Simulation summary

orthorhombic RbTl₂CdCl₅ in Immm by r2SCAN with spin–orbit coupling => hole-band spin splitting 0.00 meV, spin-splitting parameter α of the valence band 0.00 eV Å, spin-splitting energy ΔE (CB) 0.00 meV, conduction band spin splitting parameter αc 0.00 eV Å
tetragonal Rb₃CdBr₅ in I4/mcm by r2SCAN with spin–orbit coupling => hole-band spin splitting 0.00 meV, spin-splitting parameter α of the valence band 0.00 eV Å, spin-splitting energy ΔE (CB) 0.00 meV, conduction band spin splitting parameter αc 0.00 eV Å